DFT results

Calculations on Na5NiSO2 (space group P4/mmm, no. 123) with vdW-DF-C09 yield a largest spin moment on one atom of 0.763 μB. Calculations on strontium manganite (space group I4/mcm, no. 140) with PBE yield a largest spin moment on one atom of 2.547 μB. When SrMnO3 (cubic perovskite, Pm-3m) is measured, the ordered moment is 2.6 μB (for Mn). With PBE, we obtain for substitutional cadmium on the aluminum site in gallium aluminum oxide Ga3AlO6 (space group R3, no. 146) (substituted fraction x = 1/4) a largest spin moment on one atom of 0.091 μB. With PBEsol, we obtain for a neutral Ge vacancy (site 1 of 2) in SnGe3Si2N8 (space group C2) (28-atom cell) (remark: doubtful) a largest spin moment on one atom of 0.559 μB. With PBE, we obtain for a neutral vacancy on the oxygen sublattice in cobalt(II,III) oxide (space group I41/amd, no. 141) (28-atom supercell) a largest spin moment on one atom of 2.337 μB. With PBE, we obtain for a neutral vacancy on the aluminum sublattice (site 3 of 5) in gallium aluminum phosphide GaAl5P6 (space group P3m1, no. 156) (36-atom supercell) a largest spin moment on one atom of 0.190 μB. Calculations on a (11-20)-oriented surface of NiAs2O6 (space group P-31m, no. 162) (slab thickness = 4.9 Å) with PBE yield a largest spin moment on one atom of 1.551 μB. Calculations on intermetallic SmScIr4 (space group F-43m, no. 216) with r²SCAN yield a largest spin moment on one atom of 5.289 μB. Calculations on Sr2LaRuO6 (space group R-3) with PBEsol (remark: not the ground state) yield a largest spin moment on one atom of 1.508 μB. With PBEsol, we obtain for a (001)-oriented surface of chromium(II) fluoride (space group P21/c, no. 14) (slab thickness = 7.1 Å) a largest spin moment on one atom of 3.063 μB. With r²SCAN, we obtain for KVH3 (space group Pm-3m) a largest spin moment on one atom of 2.643 μB. Calculations on a (100)-oriented surface of titanium vanadium oxide TiVO4 (space group P-421m, no. 113) (slab thickness = 9.1 Å) with r2SCAN+D3(BJ)-ATM yield a largest spin moment on one atom of 1.167 μB.